Simulation summary

* methylated a-SiO2 slab modeling SiOCH, bearing 2.8 Si-CH3 groups and 1.4 OH groups per nm², tricarbonyl(trimethylenemethane)ruthenium adsorbed on a full inhibitor layer of octylphosphonic acid (bound by OctPO3H2 + OH* → PC8H18O3* + H2O; 0.7 per nm²), lateral cell area: 1.45 nm²: r2SCAN+rVV10 (remark: one patch of a glass that a learned potential made; the slab may have a lower form) closest H···Si contact, H of the molecule to Si of the surface 2.95 Å, Ru height of the precursor above the pristine layer's top heavy atom -0.5 Å, q_Bader of the adsorbed molecule -0.01 e